Computed values

| Formula | Case | Functional | Remark | ⁶⁷Zn quadrupole coupling C_Q (eQV_zz/h) [MHz] |
|---|---|---|---|---|
| amorphous InGaZnO4 (cooled at 3 K/ps) | Zn atom (bonded to 4 O at 1.92 to 2.09 Å), defect-free, quenched sample 2 | HSE06 on r2SCAN geometries | such values missed their lab check; a learned potential made the glass | 23.6 |